Simulation summary

aluminum monoselenide [P6_3/mmc] by hybrid DFT (HSE06) → theoretical direct band gap 2.96 eV, theoretical E_g^SOC 1.79 eV
TaNb2Tc3 [P4/mmm] by DFT (r2SCAN) → real part of the relative permittivity at 633 nm 8.9, imaginary part of the dielectric constant at a wavelength of 633 nm 55